Computed values

When Ti6O11 (P-1) is measured, the formation enthalpy is -5248.1 kJ/mol (298 K).
Q: What does r2SCAN+U give for Magnéli phase Ti6O11 (#2)?
A: The ΔEf is -3.26 eV atom⁻¹.

Q: What does r²SCAN give for Ta2VWSe6 (P6322)?
A: The ΔEf is -0.85 eV atom⁻¹.

Task: estimate the r2SCAN+U result for CrPO4 (chromium phosphate) (#65).
Answer: ΔEf -2.18 eV atom⁻¹

Q: What does GGA-PBEsol give for OsGe2 (osmium digermanide) (#123)?
A: The ΔEf is 0.05 eV atom⁻¹.